amorphous SiO2 with 4.1 OH per nm², reaction O-H* + RuCp2 → O-Ru(C5H5)* + CpH (RuCp2 = bis(cyclopentadienyl)ruthenium) at a full inhibitor layer of (dimethylamino)trimethylsilane (bound by SiMe3(NMe2) + H* → SiC3H9* + C2H7N; 2.8 per nm²), 1.45 nm² cell, gas at 10 Pa
functional: transition-state theory on optB88-vdW//r²SCAN+rVV10
remark: not checked against measurements; one patch of a glass that a learned potential made; the slab has a lower form; with estimated vibrations
Arrhenius activation energy of the reaction from the adsorbed state (250 °C): 3.73 eV
log10 of the rate constant of the reaction from the adsorbed state in s⁻¹ (250 °C): -24.4
log10 of the reverse rate constant in s⁻¹ (250 °C): 4.5
log10 of the reaction probability per collision (250 °C): -34.9

a-Si3N4 with an areal density of 4.3 per nm² for NH2 and 4.3 per nm² for NH, reaction NH2* + CF3COOH → O2CCF3* + NH3, 1.16 nm² cell, gas at 10 Pa
functional: transition-state theory on ωB97M-V//r²SCAN+rVV10
remark: r2SCAN+rVV10 missed its lab check on sticking probabilities; its edge-sharing tetrahedra may be unusually reactive; one patch of a glass that a learned potential made; the slab has a lower form
Arrhenius activation energy of the reaction from the adsorbed state (250 °C): 0.57 eV
log10 of the rate constant of the reaction from the adsorbed state in s⁻¹ (250 °C): 7.0
log10 of the reverse rate constant in s⁻¹ (250 °C): 2.8
log10 of the reaction probability per collision (250 °C): -2.2